Simulation summary

crystal	space group	system	method	remark	result
Nb3Sb	Pm-3n	+0.8% biaxial strain in the (001) plane	SevenNet-l3i5 (machine-learned potential)	-	E_strain 2.131 meV/atom; average of the two in-plane principal stresses (tension taken as positive) 2.253 GPa
4H-zinc sulphide	P6₃mc, #186	+1.6% biaxial strain parallel to (0001)	Stillinger-Weber (force field)	-	E_strain 2.888 meV/atom; average of the two in-plane principal stresses (tension taken as positive) 1.467 GPa
RhPtPb₄	Cmme, #67	uniaxially strained by -1% along [100]	MACE-MPA-0 (machine-learned potential)	-	E_strain 0.642 meV/atom; applied uniaxial stress (σ > 0 for tension) -0.882 GPa
AgInSTe	I2₁2₁2₁, #24	-2.25% strain along the [010] axis, no transverse cell relaxation	DFT (PBEsol)	-	E_strain 3.079 meV/atom; applied uniaxial stress (σ > 0 for tension) -1.543 GPa
Li₂H₂SeO₅	P2₁, #4	uniaxially strained by -0.8% along [001]	MACE-MPA-0 (machine-learned potential)	-	E_strain 0.098 meV/atom; applied uniaxial stress (σ > 0 for tension) -0.318 GPa
HfZrNb₂N₄	Pmm2, #25	-2% biaxial strain parallel to (001)	PET-OMat-S (machine-learned potential)	-	E_strain 16.49 meV/atom; average of the two in-plane principal stresses (tension taken as positive) -11.87 GPa
cubic double perovskite barium zinc tungstate	-	uniaxially strained by +1.2% along [110]	PET-MAD-S 1.6+D3(BJ) (machine-learned potential)	-	E_strain 1.007 meV/atom; applied uniaxial stress (σ > 0 for tension) 2.012 GPa
Cu12Sn2SiGe	Fmm2	-1% biaxial strain in the (010) plane	DFT (PBE)	doubtful	E_strain 1.375 meV/atom
FeCo₂Ni	Cmmm, #65	-1.5% biaxial strain parallel to (001)	EAM (force field)	-	E_strain 4.626 meV/atom; average of the two in-plane principal stresses (tension taken as positive) -4.658 GPa
PZT 50/50	Amm2, #38	uniaxially strained by +1% along [100]	SevenNet-l3i5 (machine-learned potential)	-	E_strain 0.452 meV/atom; applied uniaxial stress (σ > 0 for tension) 1.024 GPa
Ba₂TiSnO₆	Pmm2, #25	+0.75% biaxial strain parallel to (001)	DFT (PBE)	-	E_strain 1.336 meV/atom; average of the two in-plane principal stresses (tension taken as positive) 2.019 GPa
trigonal tellurium	P3₂21, #154	+1.6% strain along the [112̄0] axis, no transverse cell relaxation	DFT (PBEsol)	-	E_strain 0.922 meV/atom; applied uniaxial stress (σ > 0 for tension) 0.780 GPa